First-principles data

According to PET-OMat-S (machine-learned potential), SrMgCu2Zn2 (P-3m1) (on the lattice of SrMgAu2Zn2) (remark: without LO-TO splitting) has a highest Γ-point phonon frequency of 203 1/cm.
At the PBEsol+D3(BJ) level, MgZn5S2Te4 (P3m1) shows a calculated minimum direct band gap of 0.455 eV.
According to sX-LDA, SrAg2Zn2 (I4/mmm) has a mean density of states in a window of roughly ±0.2 eV centred on E_F of 0.432 states/eV per atom.
At the MACE-MPA-0 (machine-learned potential) level, rhombohedral CaAl2B2O7 (R32, no. 155) shows an E_f of -3.02 eV atom⁻¹.
At the DFT-r2SCAN level, tetragonal CsRb2TaTe4 (I-42m, no. 121) shows a lowest zone-center optical phonon frequency (negative if imaginary) of 33.65 1/cm, a one-third of the trace of the high-frequency dielectric tensor of 4.359 and a zero-frequency electronic refractive index (directional average) of 2.088.
At the PBEsol on HSE06 bands+SOC level, half-Heusler ZrPtSn (-1.5% [001] uniaxial strain) shows a spherically averaged electron mobility μ_n (300 K) of 96.02 cm2/V·s, a μ_n (∥ stress, 300 K) of 84.06 cm2/V·s, a mean electron mobility transverse to the applied stress at 300 K of 102.0 cm2/V·s, a μ_p at 300 K (isotropic average) of 166.9 cm2/V·s, a 300 K mobility of holes in the loading direction of 185.2 cm2/V·s and a 300 K mobility of holes averaged over directions perpendicular to the stress of 157.8 cm2/V·s.
According to DFT-PBEsol, LiInS2 (P-3m1) has a c33 of 89.73 GPa, a c44 of 16.18 GPa, a polycrystalline Poisson's ratio ν (Hill average) of 0.282, a longitudinal acoustic velocity (polycrystalline average) of 4.616 km s⁻¹, an aggregate shear-wave velocity V_S of 2.543 km s⁻¹ and an elastic-constant Debye temperature T_D of 319.4 K.
At the LDA (VWN) level, tetragonal MnFe2Pd3 (P4/mmm, no. 123) (remark: not the ground state) shows a net spin moment of 1.76 μB/atom.
According to DFT-PBEsol, cubic TiNi2 (Fd-3m, no. 227) (-1.6% [001] uniaxial strain) has a mean density of states in a window of roughly ±0.2 eV centred on E_F of 1.317 states/eV per atom, an elastic strain energy of 2.115 meV/atom and a σ_uniaxial (tensile > 0) of -3.515 GPa.
At the PBEsol+DMFT level, Sc5FeSe6 (P-31m) (remark: not the ground state) shows a highest long-lived on-site d-electron moment in the paramagnetic (PM) phase of 2.589 Bohr magnetons and a maximum equal-time d-shell moment of 2.722 Bohr magnetons.
According to PET-MAD-S 1.6 (machine-learned potential), tetragonal ordered Mg0.2Zn0.8Se (I-4m2, no. 119) (-4.5% (001) biaxial strain) has an elastic strain energy of 24.16 meV/atom and an average in-plane stress (tensile positive) of -3.843 GPa.
According to rVV10, GeTiS2Se2 (P3m1) has a mean density of states in a window of roughly ±0.4 eV centred on E_F of 0.331 states/eV per atom, a G_VRH of 17.61 GPa, a Hill-averaged Young's modulus of 45.81 GPa, a c11 of 111.1 GPa, a c12 of 39.91 GPa and a c13 of 16.14 GPa.
At the DFT (LDA) level, rhombohedral CaAgSeI (R-3m, no. 166) shows an E_f of -1.30 eV atom⁻¹.
According to vdW-DF-cx, rhombohedral RbBrF2 (R-3m, no. 166) (-2.25% biaxial (0001) strain at constant perpendicular cell length) (remark: without LO-TO splitting) has a highest Γ-point phonon frequency of 466 1/cm.
According to r2SCANh, Mg3Zn3S4Te2 (P3m1) has a calculated bandgap of 1.22 eV.
At the PET-OMAD-S (machine-learned potential) level, cubic Cs2HfBr6 (Fm-3m starting geometry) shows an average volume per atom of 34.8 A^3/atom.